First-principles data

compound & space group & method & result \\
\hline
BaMgTiF₇ & P2₁/c & r2SCAN+U & average volume of barium atoms by Bader partitioning 23.5 Å3; average volume of magnesium atoms by Bader partitioning 4.5 Å3; average volume of titanium atoms by Bader partitioning 8.0 Å3; average volume of fluorine atoms by Bader partitioning 13.8 Å3 \\
MgCl₂·12H₂O & P2₁/c & r2SCAN+rVV10 & average volume of magnesium atoms by Bader partitioning 4.6 Å3; average volume of oxygen atoms by Bader partitioning 20.1 Å3; average volume of hydrogen atoms by Bader partitioning 2.0 Å3; average volume of chlorine atoms by Bader partitioning 35.0 Å3 \\
K₂SrTa₂O₇ & I4/mmm & r2SCAN & average volume of potassium atoms by Bader partitioning 19.1 Å3; average volume of strontium atoms by Bader partitioning 15.7 Å3; average volume of tantalum atoms by Bader partitioning 9.0 Å3; average volume of oxygen atoms by Bader partitioning 14.4 Å3 \\
CrFeSb₄ & P2/m & r2SCAN & average volume of chromium atoms by Bader partitioning 13.2 Å3; average volume of iron atoms by Bader partitioning 13.2 Å3; average volume of antimony atoms by Bader partitioning 26.4 Å3 \\
SrCuIn & C2/m & r2SCAN & average volume of strontium atoms by Bader partitioning 21.1 Å3; average volume of copper atoms by Bader partitioning 23.1 Å3; average volume of indium atoms by Bader partitioning 32.5 Å3 \\
AuSnTe₃ & P1̄ & r2SCAN+rVV10 & average volume of gold atoms by Bader partitioning 24.2 Å3; average volume of tin atoms by Bader partitioning 32.5 Å3; average volume of tellurium atoms by Bader partitioning 35.0 Å3 \\
Hf₃Ni₂Cu₄ & P6̄2m & r2SCAN & average volume of hafnium atoms by Bader partitioning 13.7 Å3; average volume of nickel atoms by Bader partitioning 16.2 Å3; average volume of copper atoms by Bader partitioning 14.5 Å3 \\
C₂₀H₁₂Br₅I & P1̄ & r2SCAN+rVV10 & average volume of carbon atoms by Bader partitioning 10.4 Å3; average volume of hydrogen atoms by Bader partitioning 6.6 Å3; average volume of iodine atoms by Bader partitioning 47.0 Å3; average volume of bromine atoms by Bader partitioning 36.5 Å3 \\
HfZr₃C₂ & P3̄m1 & r2SCAN & average volume of hafnium atoms by Bader partitioning 20.4 Å3; average volume of zirconium atoms by Bader partitioning 17.8 Å3; average volume of carbon atoms by Bader partitioning 14.6 Å3 \\
NbSiO₄ & I4₁/amd & r2SCAN & average volume of niobium atoms by Bader partitioning 10.0 Å3; average volume of silicon atoms by Bader partitioning 2.8 Å3; average volume of oxygen atoms by Bader partitioning 12.8 Å3 \\
ZrTiCo & P2₁/m & r2SCAN & average volume of zirconium atoms by Bader partitioning 17.5 Å3; average volume of titanium atoms by Bader partitioning 14.2 Å3; average volume of cobalt atoms by Bader partitioning 19.5 Å3 \\
CaLaAuSn & F-43m & r2SCAN & average volume of calcium atoms by Bader partitioning 14.8 Å3; average volume of lanthanum atoms by Bader partitioning 23.9 Å3; average volume of gold atoms by Bader partitioning 33.7 Å3; average volume of tin atoms by Bader partitioning 38.9 Å3 \\
Sc₄O & Pm3̄m & r2SCAN & average volume of scandium atoms by Bader partitioning 20.5 Å3; average volume of oxygen atoms by Bader partitioning 13.3 Å3 \\
La₈Ag₂Sn & C2/m & r2SCAN & average volume of lanthanum atoms by Bader partitioning 30.3 Å3; average volume of silver atoms by Bader partitioning 33.8 Å3; average volume of tin atoms by Bader partitioning 43.5 Å3 \\
K₂AcScTe₄ & P2/m & r2SCAN+rVV10 & average volume of potassium atoms by Bader partitioning 22.8 Å3; average volume of scandium atoms by Bader partitioning 12.8 Å3; average volume of actinium atoms by Bader partitioning 26.9 Å3; average volume of tellurium atoms by Bader partitioning 51.9 Å3 \\
La6SbAs2S3 & C2/m & r2SCAN+rVV10 & average volume of lanthanum atoms by Bader partitioning 23.1 Å3; average volume of antimony atoms by Bader partitioning 40.1 Å3; average volume of arsenic atoms by Bader partitioning 34.8 Å3; average volume of sulfur atoms by Bader partitioning 29.9 Å3 \\
Mg₃Ni₉GeC₂ & P3̄m1 & r2SCAN & average volume of magnesium atoms by Bader partitioning 5.9 Å3; average volume of nickel atoms by Bader partitioning 14.6 Å3; average volume of germanium atoms by Bader partitioning 17.7 Å3; average volume of carbon atoms by Bader partitioning 8.0 Å3 \\
HfRhSn & F-43m & r2SCAN & average volume of hafnium atoms by Bader partitioning 15.2 Å3; average volume of rhodium atoms by Bader partitioning 23.6 Å3; average volume of tin atoms by Bader partitioning 23.8 Å3 \\
Ti₃PtC₂ & P6₃/mmc & r2SCAN & average volume of titanium atoms by Bader partitioning 8.5 Å3; average volume of platinum atoms by Bader partitioning 22.4 Å3; average volume of carbon atoms by Bader partitioning 12.5 Å3 \\
Mn₂PdAu₅ & Pbam & r2SCAN & average volume of manganese atoms by Bader partitioning 11.1 Å3; average volume of palladium atoms by Bader partitioning 16.4 Å3; average volume of gold atoms by Bader partitioning 18.9 Å3 \\
Ta₃Fe & Pm3̄n & r2SCAN & average volume of tantalum atoms by Bader partitioning 16.7 Å3; average volume of iron atoms by Bader partitioning 15.7 Å3 \\
NH₄Li(NH₃)₄PNH₂S₃·NH₃ & P1̄ & r2SCAN+rVV10 & average volume of lithium atoms by Bader partitioning 3.2 Å3; average volume of phosphorus atoms by Bader partitioning 8.5 Å3; average volume of nitrogen atoms by Bader partitioning 17.6 Å3; average volume of hydrogen atoms by Bader partitioning 3.7 Å3; average volume of sulfur atoms by Bader partitioning 32.2 Å3 \\
HfTi₄Zn₅ & P4/mmm & r2SCAN & average volume of hafnium atoms by Bader partitioning 16.4 Å3; average volume of titanium atoms by Bader partitioning 12.1 Å3; average volume of zinc atoms by Bader partitioning 18.4 Å3 \\
C₉H₁₆CuN₂O₇ & P1̄ & r2SCAN+rVV10 & average volume of nitrogen atoms by Bader partitioning 13.0 Å3; average volume of hydrogen atoms by Bader partitioning 4.0 Å3; average volume of copper atoms by Bader partitioning 10.3 Å3; average volume of carbon atoms by Bader partitioning 8.7 Å3; average volume of oxygen atoms by Bader partitioning 17.0 Å3 \\